DFT results

tetragonal CaLaRe4Si4C2 in P4/mmm was studied in DFT (r2SCAN), where its cell volume per atom equals 15.4 Å³/atom.
Within DFT-PBE, cubic caesium hexachloroniobate(V) in F-43m is found to have a cell volume per atom of 38.1 Å³/atom.